Calculated properties

ordered K₀.₅Na₀.₅TaO₃ (Fm-3m), -1.5% equibiaxial strain in (001) by B1WC -> computed minimum direct band gap 3.525 eV
K₂AuAs (Cmcm) by GGA-PBEsol -> bulk modulus B_0 23 GPa
Ba₆SrCa₂Zn₃ (Cmm2) by GGA-PBEsol (remark: doubtful: it relaxed to a cell whose proportions differ from the given one's by over 8%) -> N(E) within ~0.4 eV of E_F 1.171 states/eV per atom, G_VRH 10.65 GPa, Hill-averaged Young's modulus 25.80 GPa, Γ-point frequency of the computational cell's topmost phonon branch 142.2 1/cm, E_mix (ref. Ba₂SrZn and Ba₂CaZn, both P4mm) 1.537 meV atom⁻¹, Poisson's ratio (Hill) 0.211
Cs₂MoOI₅ (I4mm) by HSE (remark: not the ground state; without LO-TO splitting) -> maximum zone-center phonon frequency (no LO-TO splitting) 1027 1/cm
Rb₂SrOsO₆ (Fm-3m) by MN15-L -> computed bandgap energy 1.24 eV
Al3GaN4 (P-43m) by RPA@r2SCAN -> formation energy per atom -1.35 eV atom⁻¹
Mo₂PtNi (Cmmm) by GGA-PBEsol -> Poisson's ratio (Hill) 0.298, polycrystalline longitudinal sound velocity 5.872 km/s, shear sound speed (polycrystalline) 3.152 km/s, Debye characteristic temperature from elastic data 435.4 K
Li₂BaSiS₄ (I-42m) by optB86b-vdW -> computed minimum direct band gap 2.649 eV
ZrSnO₄ (Pc) by DD-r2SCANH -> computed minimum direct band gap 5.826 eV
YSeCl (F-43m) by GW (G0W0@PBE) -> photon energy at which the absorption coefficient reaches 10 μm⁻¹ 4.363 eV, reflectance at 589 nm 16.14 %, n(589 nm) 2.343, extinction coefficient κ (λ = 589 nm) 0.000, n(193 nm) 2.274, extinction coefficient κ (λ = 193 nm) 1.526
ordered CuIn₀.₅Ga₀.₅SeS (Fmm2) by r²SCAN -> cell length a 7.822 Å, lattice constant b 7.907 Å, cell length c 11.08 Å, D_calc 5.172 g cm⁻³, average distance from each atom to its closest neighbor 2.353 Å, minimum distance from Se to its nearest neighbors 2.417 Å
ordered LaAl₀.₇₅Ga₀.₂₅ (Cm) by r²SCAN -> N(E) within ~0.4 eV of E_F 0.975 states/eV per atom, Γ-point frequency of the computational cell's topmost phonon branch 314.3 1/cm
W5TiAl2 (P-4m2) by optB88-vdW -> N(E) within ~0.2 eV of E_F 0.500 states/eV per atom
Hg3Se2Te (C2) by GW (G0W0@HSE06) -> computed minimum direct band gap 1.187 eV
Au3InSb2 (I4/mmm) by GGA-PBEsol -> cell volume per atom 22.5 A^3/atom
Rb₂ZrCl₂Br₄ (C2/m) by mTASK -> computed minimum direct band gap 4.197 eV
Zn₄SeS₃F₄ (P1) by r2SCAN+D3(BJ) -> computed bandgap energy 2.11 eV
ordered Sc₀.₅In₀.₅N (P-4m2) by GGA-PBEsol -> cell volume per atom 14.8 A^3/atom
PtCu2 (Fm-3m) by TM -> cell volume per atom 15.5 A^3/atom
KNaPb2Br6 (R3) by B3PW91 -> computed bandgap energy 3.88 eV
ordered Mg₀.₂Cd₀.₄Hg₀.₄Se (I-4m2) by HSE -> computed minimum direct band gap 0.939 eV
Ti₆O (P-31m), +1.2% uniaxial deformation along [0001] by GFN1-xTB (tight binding) -> ΔE vs. the undeformed cell 1.657 meV atom⁻¹, applied uniaxial stress (σ > 0 for tension) 2.062 GPa
HfNi2Si2 (I4/mmm), at 15 GPa by PET-MAD-S 1.6 (machine-learned potential) -> wavenumber of the lowest-lying optical phonon at the Brillouin zone centre (negative if imaginary) 169.0 1/cm
ordered AlP₀.₄Sb₀.₆ (R3m), lattice fixed to that of Ga₅P₂Sb₃ by PBE0-1/3 -> computed minimum direct band gap 2.230 eV